PBEsol predicts that vanadium substituting for Zn (site 2 of 4) in ordered Cd₀.₃₇₅Hg₀.₁₂₅Zn₀.₅Te (space group R3m) (sublattice concentration 1/12) (remark: doubtful: it relaxed to a cell whose proportions differ from the given one's by over 8%) has a net spin moment of the cell of 2.875 μB and a largest spin moment on one atom of 2.415 μB.
N12 predicts that Bi substituting for Po in Cs2PoCl2Br4 (space group I4/mmm) (1 in 4) has a net spin moment of the cell of 1.004 μB and a largest spin moment on one atom of 0.127 μB.
PBEsol gives Ge substituting for Al (GeAl) in AlO₆Pb₂Ta (space group R3̄) (sublattice concentration 1/4) (remark: doubtful: the moment doesn't fit the electron count, so bands are partly filled on this k-mesh) a net spin moment of the cell of 0.774 μB and a largest spin moment on one atom of 0.062 μB.
LDA+U predicts that a neutral O vacancy (site 4 of 10) in K2Cr3O10 (space group P21/c) (60-atom cell) has a net spin moment of the cell of 2 μB and a largest spin moment on one atom of 1.142 μB.
PBEsol predicts that a neutral Al vacancy (VAl) (site 2 of 3) in Al₅GaP₆ (space group R3) (48-atom simulation cell) (remark: doubtful: the moment doesn't fit the electron count, so bands are partly filled on this k-mesh) has a net spin moment of the cell of 2.25 μB and a largest spin moment on one atom of 0.254 μB.
HSE06 gives Ga substituting for Ni (GaNi) in Nb₃NiS₆ (space group P6₃22) (sublattice concentration 1/4) a net spin moment of the cell of 5.341 μB and a largest spin moment on one atom of 1.472 μB.
r2SCAN gives a neutral Ca-on-In antisite defect (CaIn) in AlCaInS₄ (space group Cmcm) (28-atom simulation cell) (remark: doubtful) a net spin moment of the cell of 0.333 μB and a largest spin moment on one atom of 0.111 μB.
rVV10 gives Pt substituting for Cu (PtCu) in orthorhombic CuGeO₃ (sublattice concentration 1/6) (remark: not the ground state) a net spin moment of the cell of 5 μB and a largest spin moment on one atom of 0.640 μB.
r2SCAN predicts that a neutral P vacancy in CsZn4P2As (space group P4/mmm) (32-atom cell) (remark: doubtful) has a net spin moment of the cell of 1 μB.
mTASK gives C substituting for N in Th2NAsO (space group P3m1) (1 in 6) a net spin moment of the cell of 1.002 μB and a largest spin moment on one atom of 0.375 μB.
TASK gives substitutional Be (BeC) in diamond (C) (sublattice concentration 1/54) (remark: doubtful: the moment doesn't fit the electron count, so bands are partly filled on this k-mesh) a net spin moment of the cell of 1.197 μB and a largest spin moment on one atom of 0.176 μB.
PBEsol gives S substituting for N (SN) (4-fold site) in H₃Li₃N₂ (space group Pm) (sublattice concentration 1/8) (remark: doubtful) a net spin moment of the cell of 0.001 μB and a largest spin moment on one atom of 0.000 μB.
vdW-DF-cx gives a neutral Ge vacancy (VGe) (site 1 of 3) in ordered Si₀.₅Ge₀.₅ (space group P6₃mc) (36-atom simulation cell) (remark: doubtful: the moment doesn't fit the electron count, so bands are partly filled on this k-mesh) a net spin moment of the cell of 0.566 μB and a largest spin moment on one atom of 0.222 μB.
optPBE-vdW predicts that Li substituting for Mg (LiMg) in Ga₂HfMgO₆ (space group R3) (sublattice concentration 1/4) has a net spin moment of the cell of 0.999 μB and a largest spin moment on one atom of 0.118 μB.
HSE06 predicts that the neutral Ir self-interstitial (Irᵢ) in HgIr₂O₆ (space group P3̄1m) (27-atom simulation cell) (remark: doubtful: a missing or small moment may come from starting with too little spin, or none) has a net spin moment of the cell of 3.48 μB and a largest spin moment on one atom of 0.429 μB.
PBEsol predicts that Sc4Cu4PO7 (space group Cm) (close pair) (remark: doubtful) has a net spin moment of the cell of 0.201 μB and a largest spin moment on one atom of 0.018 μB.
PBEsol predicts that a neutral Sn vacancy (VSn) (site 1 of 2) in ordered Cs₁.₅Rb₀.₅HgSn (space group Pm) (32-atom simulation cell) (remark: doubtful) has a net spin moment of the cell of 0.206 μB and a largest spin moment on one atom of 0.006 μB.
optPBE-vdW predicts that Cr substituting for S (CrS) in GaS (space group R3̄m) (25% Cr doping) (remark: doubtful) has a net spin moment of the cell of 0.250 μB and a largest spin moment on one atom of 0.250 μB.
PBEsol predicts that Mn substituting for Mg (site 1 of 2) in Mg2SiO4 (space group P-3m1) (1 in 12) has a net spin moment of the cell of 5 μB and a largest spin moment on one atom of 4.433 μB.
vdW-DF2 gives Bi substituting for Sr (BiSr) in BaS₄SrTi (space group P2₁/m) (sublattice concentration 1/4) a net spin moment of the cell of 1 μB and a largest spin moment on one atom of 0.598 μB.
LDA gives a neutral Zn vacancy in ZnN6 (space group P1) (28-atom cell) a net spin moment of the cell of 2 μB and a largest spin moment on one atom of 0.238 μB.
r2SCAN+D3(BJ) predicts that Zn substituting for In (ZnIn) in ordered In₀.₅Ga₀.₅Se₀.₅Te₀.₅ (space group P6₃mc) (sublattice concentration 1/8) (remark: doubtful: the moment doesn't fit the electron count, so bands are partly filled on this k-mesh) has a net spin moment of the cell of 0.556 μB and a largest spin moment on one atom of 0.034 μB.
BLYP gives a neutral Li interstitial in KB2SbO6 (space group R-3) (40-atom cell) a net spin moment of the cell of 0.998 μB and a largest spin moment on one atom of 0.253 μB.
HSE06 predicts that Si substituting for Sb (SiSb) in Mn₂Sb₂Sr (space group P3̄m1) (sublattice concentration 1/12) (remark: doubtful) has a net spin moment of the cell of 0.000 μB and a largest spin moment on one atom of 4.398 μB.
PBEsol predicts that CoLi₁₇O₁₈ (space group Cm) (dopants close together) has a net spin moment of the cell of 4 μB and a largest spin moment on one atom of 1.696 μB.
r2SCAN gives Ba substituting for K (BaK) in B₆ClK₃O₁₀ (space group R3m) (sublattice concentration 1/9) a net spin moment of the cell of 1 μB and a largest spin moment on one atom of 0.121 μB.
PBEsol predicts that N substituting for O (NO) (site 1 of 3) in O₃PbSn (space group C2/c) (sublattice concentration 1/24) has a net spin moment of the cell of 1 μB and a largest spin moment on one atom of 0.449 μB.
WC predicts that F substituting for O (FO) (3-fold site) in ordered Hf₀.₇₅Ti₀.₂₅O₂ (space group P4̄3m) (sublattice concentration 1/16) has a net spin moment of the cell of 1 μB and a largest spin moment on one atom of 0.453 μB.
AM05 gives a neutral La vacancy (VLa) in La₂O₅Zr (space group Cmcm) (32-atom simulation cell) a net spin moment of the cell of 1 μB and a largest spin moment on one atom of 0.590 μB.
PBEsol gives the neutral P self-interstitial (Pᵢ) in Al₆As₆GaP (space group R3m) (42-atom simulation cell) (remark: doubtful: the moment doesn't fit the electron count, so bands are partly filled on this k-mesh) a net spin moment of the cell of 0.625 μB and a largest spin moment on one atom of 0.150 μB.
r2SCAN-L predicts that Re substituting for Ru (ReRu) (next to 5 As and 1 P) in ordered RuAs₁.₅P₀.₅ (space group Pm) (sublattice concentration 1/8) has a net spin moment of the cell of 1 μB and a largest spin moment on one atom of 0.628 μB.
optPBE-vdW predicts that a neutral F vacancy (VF) (site 3 of 3) in CrF₆InSc (space group C2) (27-atom simulation cell) has a net spin moment of the cell of 13 μB and a largest spin moment on one atom of 3.985 μB.